CoCdCsH$_{6}$ (P312), P = 9 GPa
functional: HSE06
atomic volume: 11.5 A^3/atom

NiMn$_{2}$PdPt$_{2}$Ru$_{2}$ (C2/m)
functional: r²SCAN+rVV10
remark: doubtful
atomic volume: 13.7 A^3/atom